DFT results

PBEsol predicts that a sheet of InSe (uniaxial strain of -0.8% parallel to the shortest primitive vector) (remark: doubtful) has a hole mass (harmonic mean over directions) of 3.670 m_e.
GLLB-SC gives Mg4SSe3 (Amm2, #38) (biaxially strained by +3.6% in the (001) plane, cell otherwise fixed) a hole mass (harmonic mean over directions) of 0.789 m_e.
PBEsol+D3 gives HgCd2MgS4 (P3m1, #156) a hole mass (harmonic mean over directions) of 0.337 m_e.
WC gives AlBN2 (P-4m2, #115) (-3% equibiaxial strain in (110)) (remark: doubtful) a hole mass (harmonic mean over directions) of 0.943 m_e.
PBEsol gives ZnLaCsF6 (P312, #149) (remark: doubtful) a hole mass (harmonic mean over directions) of 7.136 m_e.
r2SCAN+D3(BJ) predicts that S (P2_1/c, #14) has a hole mass (harmonic mean over directions) of 1.188 m_e.
r2SCAN+rVV10 predicts that TiZrK2O6 (Cm, #8) (uniaxial strain ∥ [100]: +0.8%) (remark: doubtful) has a hole mass (harmonic mean over directions) of 4.661 m_e.
GLLB-SC gives BaCaHgP2 (Cmc21) a hole mass (harmonic mean over directions) of 0.297 m_e.
TASK predicts that B1 ZnO (uniaxial strain ∥ [111]: -1%) (remark: doubtful) has a hole mass (harmonic mean over directions) of 0.794 m_e. Experiment gives unstrained ZnO (wurtzite, P63mc) a hole mass of 0.59 m_e (single value).
LDA predicts that Ba5Bi2OSe (P4/mmm) has a hole mass (harmonic mean over directions) of 0.152 m_e.
r2SCAN+rVV10 gives PtSSe (P63mc) (on the lattice of HfSSe) a hole mass (harmonic mean over directions) of 1.325 m_e, an elastic constant C11 of 133.0 GPa, an elastic constant C12 of 31.46 GPa, an elastic constant C13 of -0.83 GPa and an elastic constant C33 of -1.62 GPa.
r2SCAN+rVV10 gives C2Cl4N3P (Cmcm, #63) a hole mass (harmonic mean over directions) of 1.758 m_e.